Calculated properties

When Ba2SiSb6 (space group C2/c, monoclinic) is calculated with DFT (r2SCAN), the total magnetic moment per atom is 0.00 μ_B/atom.